Calculated properties

crystal  symmetry  system  method  remark  result
CsOH  Pnma  F on O's site, in the growth that favours it most  r²SCAN with HSE06 band edges  further charges may be stable  defect formation energy at the valence band maximum (q = +1) -2.50 eV; defect formation energy at the valence band maximum (q = -1) 5.69 eV
KAsOF4(1 1 -1)  P2_1/c, #14  F (out of 3 F) termination above 2 F (out of 3 F) and O  r2SCAN  -  E_SS − E_V (filled surface states) 0.14 eV; mean of the two principal surface stresses (tension positive) 0.2 N/m
Al4BaO7  Pmn2_1, #31  Al self-interstitial (Al_i), growth conditions giving the lowest defect formation energy  r²SCAN with HSE06 band edges  further charges may be stable  defect formation energy at the valence band maximum (q = +3) -8.98 eV; defect formation energy at the valence band maximum (q = +2) -6.21 eV; defect formation energy at the valence band maximum (q = +1) -1.89 eV; defect formation energy at the valence band maximum (q = 0) 4.12 eV
Sn2HgMgP4  I-4, #82  vanadium replacing Sn, Wyckoff 2d, x = 0, y = 0.5, z = 0.75, most favourable chemical potentials for this defect  r²SCAN+rVV10 with HSE06 band edges  -  defect formation energy at the valence band maximum (q = +1) 1.50 eV; defect formation energy at the valence band maximum (q = 0) 1.78 eV; defect formation energy at the valence band maximum (q = -1) 2.54 eV; defect formation energy at the valence band maximum (q = -2) 4.57 eV
NbPtGe  Pnma  (100) surface, ending in Nb over Pt  r2SCAN  -  surface energy γ 1.9 J/m²
AlAg3Ca3(0 0 1)  C2/m, #12  CaAg termination above Ca  r2SCAN  -  displacement of surface calcium atoms away from the middle of the slab -0.13 Å; displacement of surface silver atoms away from the middle of the slab -0.11 Å
CdTe  -  diffusion of interstitial Zr, 4+ charge state  r2SCAN  -  barrier to long-range migration in three dimensions 1.53 eV
AlN  -  diffusion of interstitial C, 2+ charge state  RPA+ on HSE06's orbitals  this method missed its lab check  migration energy barrier E_m within the (0 0 1) plane 1.46 eV
AgNiCa3(1 0 0)  P2_1/m, #11  Ag termination above Ca  r2SCAN  -  displacement of surface silver atoms away from the middle of the slab -0.62 Å
TiCuF6(0 1 0)  P-1, #2  F termination above 2 F, from the bulk band edges  HSE06  -  ionization energy 10.1 eV
Ru  -  neutral vacancy (V_Ru), Ru-rich chemical potentials  r2SCAN  -  ΔE_f without atomic relaxation 2.89 eV; change in net magnetisation 0.0 μB
monoclinic HfO2  P2_1/c, #14  Hf self-interstitial (Hf_i)  r²SCAN with HSE06 band edges  further charges may be stable  ε(+1/0) − E_v 4.73 eV; E_c − ε(+1/0) 0.96 eV